DFT results

Q: What does HSE06 ΔSCF on r2SCAN+rVV10 geometries give for a C atom (bonded to 2 H and 2 C; one of 2 alike) of intact adsorbed BuSH on clean m-ZrO2(-111) (coverage 0.75 per nm²) (remark: its lab check passed, but had no case like this; at best metastable, as a reacted form is lower)?
A: The EB(C 1s) (adsorbate-free surface E_vac = 0, calibrated to one experimental line) is 289.91 eV.

Q: What does PBEsol ΔSCF on r2SCAN+rVV10 geometries give for a C atom (in a molecule with no bond to the surface; bonded to 2 H, N and C; C-N 1.46 Å, C-C 1.52 Å) of intact adsorbed Ta(NtBu)(NEt2)3 on (0001) face of beta-Si3N4 bearing 6.0 NH2 and 6.0 NH species per square nanometre (coverage 0.67 per nm²) (remark: its lab check passed, but had no case like this)?
A: The EB(C 1s) (adsorbate-free surface E_vac = 0, calibrated to one experimental line) is 289.40 eV.

Task: estimate the PBEsol ΔSCF on r2SCAN+rVV10 geometries result for a surface C atom (bonded to 3 H, and to N of the adsorbate; 0.5 Å above the adsorbate-free surface's top heavy atom) beside reacted NO (turned into CH3NO (with CH3 from the slab, on Si)) on amorphous SiO2 surface at a coverage of 4.1 Si-CH3 groups per nm² (coverage 0.69 per nm²) (remark: its lab check passed, but had no case like this; one small patch, and a learned potential made the glass; other products may be lower).
Answer: EB(C 1s) (adsorbate-free surface E_vac = 0, calibrated to one experimental line) 290.97 eV

Q: What does r2SCAN ΔSCF on r2SCAN+rVV10 geometries give for a C atom (bonded to 2 H, O and C; one of 4 alike) of intact adsorbed Hf(OEt)4 on pristine Ru(0001) (coverage 0.63 per nm²) (remark: its lab check passed, but had no case like this)?
A: The EB(C 1s) (EF = 0, calibrated to one experimental line) is 285.83 eV.

Task: estimate the HSE06 ΔSCF on r2SCAN+rVV10 geometries result for a C atom (bonded to H, N and C; one of 2 alike) of intact adsorbed pyridine on hydroxylated α-Al2O3(1-102), with 4.1 terminal OH and 4.1 bridging OH per nm² (coverage 0.82 per nm²).
Answer: EB(C 1s) (adsorbate-free surface E_vac = 0, calibrated to one experimental line) 290.81 eV

Q: What does PBEsol ΔSCF on r2SCAN+rVV10 geometries give for a C atom (in C5H7O2; bonded to 3 H and C; C-C 1.50 Å) of reacted acetylacetone (enol) (split into C5H7O2 (on Hf) and H (on O)) on hydroxylated monoclinic HfO2(-111), with 2.3 terminal OH, 2.3 bridging OH and 2.3 H2O per nm² (coverage 0.76 per nm²) (remark: its lab check passed, but had no case like this; other products may be lower)?
A: The EB(C 1s) (adsorbate-free surface E_vac = 0, calibrated to one experimental line) is 290.31 eV.

Q: What does PBEsol ΔSCF on r2SCAN+rVV10 geometries give for a C atom (bonded to 2 H, N and C; one of 3 alike) of intact adsorbed NEt3 on pristine W(110) (coverage 0.88 per nm²) (remark: its lab check passed, but had no case like this)?
A: The EB(C 1s) (EF = 0, calibrated to one experimental line) is 285.67 eV.

Task: estimate the r2SCAN ΔSCF on r2SCAN+rVV10 geometries result for a C atom (in C2H6Si; bonded to 3 H and Si, and to Ta of the surface) of reacted SiMe3Cl (split into C2H6Si (on Ta), CH3 (on Ta) and Cl (on Ta)) on bare θ-TaN(0001), ending in Ta (coverage 1.12 per nm²) (remark: its lab check passed, but had no case like this; the surface is metastable, as it has a lower form; other products may be lower).
Answer: EB(C 1s) (EF = 0, calibrated to one experimental line) 283.79 eV

Q: What does HSE06 ΔSCF on r2SCAN+rVV10 geometries give for a C atom (in C4H12O4Ti; bonded to 3 H and O; C-O 1.42 Å) of reacted Ti(OMe)4 (turned into C4H13O5Ti (with OH from the slab, on Si)) on Si(100)-(2×1) slab with one OH at the same end of every dimer in a row and one H at the opposite end (coverage 0.85 per nm²) (remark: its lab check passed, but had no case like this; the surface is metastable, as it has a lower form; other products may be lower)?
A: The EB(C 1s) (adsorbate-free surface E_vac = 0, calibrated to one experimental line) is 290.67 eV.